Simulation summary

With PBEsol on HSE06 geometries, we obtain for the O_i-O_i associate in ferroelectric orthorhombic HfO2 (q = +1, S = 1/2, approximately C1 symmetry) (remark: this charge is never the stable one; the electron may be partly the host's own) an integrated spin density summed over all Hf sites of 0.00 electrons and an integrated spin density summed over all O sites of 1.00 electrons.